First-principles data

At the r2SCAN+rVV10//rev-vdW-DF2 level, the reaction BHOC(CH3)(CHC(CH3)(O))* → acac* + BH* on Mo(321) (acac: acetylacetonate) (remark: the same calculation in rev-vdW-DF2 missed its lab check) shows an E_TS − E_IS, with the adsorbed reactant as initial state of 0.37 eV.

At the r2SCAN+rVV10//rev-vdW-DF2 level, the reaction BO* → B* + O* on Rh(211) (remark: the same calculation in rev-vdW-DF2 missed its lab check; the slab's lower magnetic state isn't used) shows an E_TS − E_IS, with the adsorbed reactant as initial state of 1.84 eV.

At the RPBE//rev-vdW-DF2 level, the reaction Ru(C2H5)Cp(CO)2* → Ru(C2H4)Cp(CO)2* + H* on Ru(0001) precovered with 5.0 C2H5 per nm² (surface cell area 1.59 nm²) (remark: the layer rearranges into a higher form than its reference, and a lower one may exist; the search may have missed a lower arrangement of the layer; the reactant is unbound in this method, so this means little) shows an E_TS − E_IS, with the adsorbed reactant as initial state of 1.37 eV.

According to optB88-vdW//rev-vdW-DF2, breakdown of CH3NC(CH3)NC already adsorbed on Al/Ni-terminated NiAl(110) into CH3CNCH3* and CN* (remark: the same calculation in rev-vdW-DF2 missed its lab check) has an E_TS − E_IS, with the adsorbed reactant as initial state of 0.75 eV.

According to r2SCAN+rVV10//rev-vdW-DF2, the reaction Ir(acac)* → Ir(CH3C(O)CC(CH3)O)* + H* on Ir(111) (acac: acetylacetonate) (remark: the same calculation in rev-vdW-DF2 missed its lab check) has an E_TS − E_IS, with the adsorbed reactant as initial state of 0.91 eV.

At the rev-vdW-DF2 level, W(CH2)(CH3)(a) → W(CH3)(a) + CH2(a) at the Si-terminated WSi2(112) surface, tetragonal polymorph (remark: this method missed its lab check) shows an E_TS − E_IS, with the adsorbed reactant as initial state of 1.22 eV.

According to RPBE//rev-vdW-DF2, the reaction Rh(CH3CH(CH2)CH3)Cl2* → Rh(CH3C(CH2)CH3)Cl2* + H* on Al/Rh-terminated RhAl(110) (remark: the saddle is mainly another motion than the bond's breaking; further bonds break past the saddle) has an E_TS − E_IS, with the adsorbed reactant as initial state of 0.38 eV.

At the RPBE//rev-vdW-DF2 level, the conversion of one adsorbed SiH2SiH2 to 2 adsorbed SiH2 species on Ru/Si-terminated, (110)-oriented RuSi with the CsCl crystal structure (remark: a bond is so stretched that an adsorbate may be little more than its pieces) shows an E_TS − E_IS, with the adsorbed reactant as initial state of 0.88 eV.

According to optB88-vdW//rev-vdW-DF2, CH3C(CH2)N* → CH3CCH2* + N* on the Al-terminated θ-CuAl2(001) surface (remark: the same calculation in rev-vdW-DF2 missed its lab check) has an E_TS − E_IS, with the adsorbed reactant as initial state of 0.97 eV.

According to optB88-vdW//rev-vdW-DF2, CH2CNCH2(ads) → CH2NCCH(ads) + H(ads) on NiSi(111) with mixed Ni/Si termination (remark: the same calculation in rev-vdW-DF2 missed its lab check; the surface itself rearranges) has an E_TS − E_IS, with the adsorbed reactant as initial state of 1.06 eV.

At the r2SCAN+rVV10//rev-vdW-DF2 level, the reaction Ir(CH2CCH2)(CO)3* → Ir(CO)3* + CH2CCH2* on Si-terminated IrSi(011) (axes b < a < c) (remark: the same calculation in rev-vdW-DF2 missed its lab check) shows an E_TS − E_IS, with the adsorbed reactant as initial state of 0.73 eV.

According to r2SCAN+rVV10//rev-vdW-DF2, the surface reaction SiH2F2* → SiH2F* + F* on the Si-terminated PtSi(011) surface (axes b < a < c) (remark: the same calculation in rev-vdW-DF2 missed its lab check) has an E_TS − E_IS, with the adsorbed reactant as initial state of 0.59 eV and an apparent activation energy relative to the gas-phase reactant of 0.31 eV.